Computed values

We ran r²SCAN on cubic MnN2 in Pa-3, no. 205 and found that its largest local moment is 2.92 μB, its spontaneous magnetization is 1.36 T, its modulus of the electron spin polarization P(E_F) is 3 % and its E(lowest non-FM order) − E(FM) is 58 meV per magnetic atom. When orthorhombic Cr3Rh5 in Amm2, no. 38 is calculated with r²SCAN, the largest local moment is 2.80 μB, the spontaneous magnetization is 0.19 T, the modulus of the electron spin polarization P(E_F) is 10 % and the E(lowest non-FM order) − E(FM) is -261 meV per magnetic atom. We ran r2SCAN+rVV10 on orthorhombic Fe2ZrS7 in Amm2, no. 38 and found that its largest local moment is 3.31 μB, its spontaneous magnetization is 0.00 T and its E(lowest non-FM order) − E(FM) is -350 meV per magnetic atom. We ran r2SCAN+rVV10 on triclinic CuCoIn2Se5 in P1, no. 1 and found that its largest local moment is 0.79 μB, its modulus of the electron spin polarization P(E_F) is 17 % and its E(lowest non-FM order) − E(FM) is 12 meV per magnetic atom.